Simulation summary

the gas-phase dissociative electron attachment e⁻ + OMCTS → C7H21O4Si4⁻ (SMILES C[Si]1O[Si](C)(C)O[Si](C)(C)O[Si](C)(C)O1) + CH3, parent molecule: octamethylcyclotetrasiloxane / ωB97M-V//ωB97X-D3(BJ) (remark: not checked against measurements) / thermodynamic threshold (T = 0 K): 2.67 eV
appearance of F⁺ from gaseous TiF3(NH3) under electron impact (co-products: TiF2(NH3) + 2 e⁻) / PBE0-D3(BJ)//ωB97X-D3(BJ) (remark: not checked against measurements) / thermodynamic threshold (T = 0 K): 23.39 eV
the gas-phase ion-pair formation e⁻ + CH2C≡CH → C2H⁻ + CH2⁺ + e⁻, parent molecule: propargyl radical / PBE0-D3(BJ)//ωB97X-D3(BJ) (remark: not checked against measurements) / thermodynamic threshold (T = 0 K): 13.99 eV
gas-phase dissociative electron attachment e⁻ + SiH2Et2 → SiH2Et⁻ + C2H5 / PBE0-D3(BJ)//ωB97X-D3(BJ) (remark: not checked against measurements) / thermodynamic threshold (T = 0 K): 2.37 eV
the gas-phase dissociative electron attachment e⁻ + Nb(O)Me3 → NbMe3⁻ + O / B2GP-PLYP-D3(BJ)//ωB97X-D3(BJ) (remark: not checked against measurements) / thermodynamic threshold (T = 0 K): 7.63 eV
the gas-phase dissociative electron attachment e⁻ + InMe3(OH2) → InMe2(OH2)⁻ (as loosely held pieces) + CH3 / PBE0-D3(BJ)//ωB97X-D3(BJ) (remark: not checked against measurements) / thermodynamic threshold (T = 0 K): 1.36 eV
gas-phase dissociative ionization e⁻ + SiMe(NH2)2 → Si(NH2)2 + CH3⁺ + 2 e⁻ / r²SCAN-D4//ωB97X-D3(BJ) (remark: not checked against measurements) / thermodynamic threshold (T = 0 K): 11.86 eV
appearance of F⁺ from gaseous RuF(CO)3 under electron impact (co-products: Ru(CO)3 + 2 e⁻) / r²SCAN-D4//ωB97X-D3(BJ) (remark: not checked against measurements) / thermodynamic threshold (T = 0 K): 21.78 eV